crystal, system, theory, remark, A_iso(¹⁷O) [MHz], ¹⁷O HFC tensor principal value of least magnitude [MHz], ¹⁷O hyperfine principal value (intermediate in magnitude) [MHz], principal ¹⁷O HFCC (largest in magnitude) [MHz]
amorphous InGaZnO4 of low density (5.53 g/cm³), "O atom (neighbours Ga at 1.87 Å (which has 3 O), Ga at 1.89 Å (4 O), In at 2.06 Å (6 O); 2.97 Å from the defect) at an O vacancy (charge +1; the missing O was bonded to 3 In and 1 Ga; nearest metals Ga at 1.8 Å, In at 2.3 Å, In at 2.5 Å, In at 2.7 Å and Ga at 3.3 Å)", HSE06 on r2SCAN geometries, not checked against measurements; a learned potential made the glass; this form is never the stable one in HSE06, -32.0, -21.9, -22.4, -51.9